When Gd2NiO4 in I4/mmm is calculated with r2SCAN+DMFT at 600 K, paramagnetic, the largest instantaneous local moment along one axis by DMFT is 1.87 μB and the paramagnet's largest lasting local moment along one axis by DMFT is 1.82 μB.